Computed values

4L GaS (AbbA BccB CaaC AccA stacking), bottom-up stacking notation, uppercase anions
functional: HSE06 on r2SCAN+rVV10 geometries
remark: not checked against measurements
layer-projected weight of the conduction band minimum (CBM) on layer 1 from the bottom: 10 %
layer-projected weight of the conduction band minimum (CBM) on layer 2 from the bottom: 29 %
layer-projected weight of the conduction band minimum (CBM) on layer 3 from the bottom: 42 %
layer-projected weight of the conduction band minimum (CBM) on layer 4 from the bottom: 19 %

4L GaSe (stacking sequence AbbA CaaC AccA CbbC, from the bottom), bottom-up stacking notation, uppercase anions
functional: HSE06 on r2SCAN+rVV10 geometries
remark: not checked against measurements
layer-projected weight of the conduction band minimum (CBM) on layer 1 from the bottom: 19 %
layer-projected weight of the conduction band minimum (CBM) on layer 2 from the bottom: 31 %
layer-projected weight of the conduction band minimum (CBM) on layer 3 from the bottom: 31 %
layer-projected weight of the conduction band minimum (CBM) on layer 4 from the bottom: 19 %